Computed values

BI⁺ + F + 2e⁻ channel in electron ionization of gaseous BFI by PBE0-D3(BJ)//ωB97X-D3(BJ) (remark: not checked against measurements) -> thermochemical threshold energy at 0 K 14.86 eV
the gas-phase dissociative ionization e⁻ + GeEt3 → GeEt2 + C2H5⁺ + 2 e⁻ by r2SCAN-D4//ωB97X-D3(BJ) (remark: not checked against measurements) -> thermochemical threshold energy at 0 K 10.19 eV
dissociative electron ionisation of isolated TaCl₄(OAc) (products: TaCl₄, rearranged OAc⁺, 2 e⁻) by B2GP-PLYP-D3(BJ)//ωB97X-D3(BJ) (remark: not checked against measurements) -> thermochemical threshold energy at 0 K 12.07 eV
gas-phase dissociative attachment (e + Se(SiH₃)₂ → SiH₃⁻ + Se(SiH₃)) by B2GP-PLYP-D3(BJ)//ωB97X-D3(BJ) (remark: not checked against measurements) -> thermochemical threshold energy at 0 K 2.01 eV